With PBEsol, we obtain for a (111) slab of vacancy-ordered double perovskite Rb2PdCl6 (22.8 Å slab) a surface energy γ of 0.08 J m⁻².
With SevenNet-l3i5 (machine-learned potential), we obtain for O replacing S (O_S) in ZrSiS in Cmme, orthorhombic (doped at 1 in 8, biaxially strained by +1.6% in the (110) plane) an energy of substitution of -1.07 eV.
With PBEsol, we obtain for Sn replacing Ti (Sn_Ti) in Hf2ZrTi2N5 in C2/m, monoclinic (1/6 substitution) an energy of substitution of 6.07 eV.
With PBEsol, we obtain for P substituting for As in Al2AsSb in P-4m2 (1 in 8) an a of 4.178 Å, a cell parameter along the c axis of 5.918 Å, an average distance from the impurity site to the 4 nearest atoms of 2.424 Å and a ΔV/V (per-atom volumes) of -0.719 %.
With PBE, we obtain for Ta3Hf3Ti2Si8 in Pmm2, orthorhombic a density of 8.828 g/cm3, a mean nearest-neighbour (NN) spacing of 2.619 Å, an a of 3.670 Å, a b lattice parameter of 7.493 Å, a cell parameter along the c axis of 9.568 Å and a mean interatomic distance between titanium and its 12 nearest neighbouring atoms of 2.864 Å.
With r²SCAN, we obtain for Ti2BC in P21/m, monoclinic an enthalpy of formation of -0.88 eV per atom.
With PBE, we obtain for wurtzite ZnSe (remark: doubtful: it includes the strain energy of another functional's geometry) an enthalpy of formation of -0.70 eV per atom. Experiment gives ZnSe (F-43m) a formation enthalpy of -163 kJ/mol (298 K).
With AM05, we obtain for Nb replacing Hf (Nb_Hf) in HfZrGeTiO8 in I-4, tetragonal (1/4 substitution) (remark: doubtful: it includes the strain energy of another functional's geometry) an energy of substitution of 3.73 eV.